Calculated properties

Crystal & Space group & System & Method & Remark & Result & observed \\
\hline
Ca2SnTiO6 & P4/mmm & - & vdW-DF-cx & - & hole effective mass (harmonic mean over directions) 1.196 m0 & - \\
NaLaTi2O6 (sodium lanthanum titanate) & P4/mmm & - & rVV10+U & doubtful & hole effective mass (harmonic mean over directions) 1.256 m0 & - \\
ordered Sn0.625Ge0.375O & Cm & pressure: 0.5 GPa & r2SCAN+rVV10 & - & hole effective mass (harmonic mean over directions) 1.103 m0 & - \\
Zr2HfO6 & P-3m1 & at the lattice parameters of Zr2TiO6 & DFT-PBE & - & hole effective mass (harmonic mean over directions) 0.711 m0 & - \\
ordered Mg0.5Zn0.5SiN2 & P21 & [001] axis strained uniaxially by -3% & DFT-PBE & doubtful & hole effective mass (harmonic mean over directions) 1.380 m0 & - \\
3R-molybdenum(IV) selenide & - & biaxially strained by +1.5% in the (0001) plane & DFT (LDA) & - & hole effective mass (harmonic mean over directions) 0.790 m0; strain energy 5.872 meV/atom; half-trace of the in-plane stress tensor (compression negative) 3.285 GPa & MoSe2 (phase not stated): hole mass = 0.67 m_e (monolayer, spin-resolved, lighter of two spin-split valence bands) \\
Y2GeTiO6 & R32 & - & DFT-r2SCAN & - & hole effective mass (harmonic mean over directions) 2.325 m0 & - \\
HfSiO4 (hafnium(IV) silicate) & I41/amd & - & WC & - & hole effective mass (harmonic mean over directions) 2.232 m0 & - \\
MnHfO3 & R3c & - & DFT (LDA) & not the ground state; doubtful & hole effective mass (harmonic mean over directions) 3.464 m0 & - \\
SrPbTi2O6 & P4/mmm & biaxially strained by -1.2% in the (001) plane & DFT-r2SCAN & doubtful & hole effective mass (harmonic mean over directions) 0.827 m0 & - \\
Zn2HfSnO6 & R3 & - & WC & doubtful & hole effective mass (harmonic mean over directions) 4.062 m0 & - \\
Ti2N2FBr & Pmm2 & - & PBE+D3(BJ) & doubtful & hole effective mass (harmonic mean over directions) 0.305 m0 & - \\
ordered Ga0.5Al0.5N & P3m1 & - & DFT-PBEsol & - & hole effective mass (harmonic mean over directions) 0.675 m0 & - \\
K3Mo2O7I & P63/mmc & - & AM05 & - & hole effective mass (harmonic mean over directions) 5.715 m0 & - \\
ordered Ge0.5Sn0.25Si0.25O2 & Pm & biaxially strained by +1% in the (001) plane & DFT-PBEsol & - & hole effective mass (harmonic mean over directions) 1.356 m0; strain energy 2.077 meV/atom; half-trace of the in-plane stress tensor (compression negative) 3.603 GPa & - \\
Cs2Li2TeSe3 & P3m1 & at 0.5 GPa & DFT-PBE & doubtful & hole effective mass (harmonic mean over directions) 1.319 m0 & - \\
ordered Hf0.25Ti0.75O2 & Cm & biaxially strained by +1.2% in the (010) plane & DFT-PBEsol & - & hole effective mass (harmonic mean over directions) 3.284 m0; strain energy 3.453 meV/atom; half-trace of the in-plane stress tensor (compression negative) 3.840 GPa & - \\
YScInN3 & P3m1 & [0001] axis strained uniaxially by -2% & DFT-PBEsol & - & hole effective mass (harmonic mean over directions) 0.569 m0; strain energy 4.893 meV/atom; uniaxial stress σ (positive in tension) -5.970 GPa & - \\
ordered W0.75Mo0.25Te2 & P-6m2 & biaxially strained by -1.5% in the (0001) plane & rev-vdW-DF2 & - & hole effective mass (harmonic mean over directions) 0.533 m0; strain energy 5.770 meV/atom; half-trace of the in-plane stress tensor (compression negative) -2.429 GPa & - \\
YInN2 & C2/m & C2/m-ordered & DFT-PBE & doubtful & hole effective mass (harmonic mean over directions) 0.494 m0 & - \\
wurtzite cadmium monosulfide & - & at the lattice parameters of HgS & DFT-r2SCAN & - & hole effective mass (harmonic mean over directions) 0.417 m0 & unstrained CdS (wurtzite, P63mc): hole mass = 0.8 m_e \\
TlAsF6 & R-3 & on the lattice of KAsF6 & r2SCAN+rVV10 & - & hole effective mass (harmonic mean over directions) 3.716 m0 & - \\
ScTaO4 (scandium orthotantalate) & Pc & - & DFT (LDA) & - & hole effective mass (harmonic mean over directions) 3.289 m0 & - \\
Sr2MgWO6 & Fm-3m & - & DFT-PBE & doubtful & hole effective mass (harmonic mean over directions) 1.333 m0 & - \\